When an As vacancy near the interface of Al2O3 on As-terminated GaAs(001) (3.6 Å into the GaAs from interface 1, the upper As-terminated (001) face of GaAs against Al2O3, at a site bonded to 4 Ga) is calculated with TASK (remark: one site in one model; includes a wider rearrangement of the stack; the defect moves or rebonds away from this site; not converged with the cell's size; the same calculation in HSE06 missed its lab check), the transition level above valence band of GaAs (+1/-1) is 0.45 eV. When oxygen vacancy near the interface of (110)-oriented GaAs with HfO2 (2.0 Å into amorphous HfO2 from interface 1, the upper GaAs(110) face against HfO2, site bonded to 3 Hf) is calculated with r2SCAN (remark: one site in one model; one charge is only metastable; the glass itself may hold the carrier; the same calculation in HSE06 missed its lab check), the transition level above valence band of GaAs (0/-1) is 1.21 eV and the transition level above valence band of GaAs (0/-2) is 0.91 eV.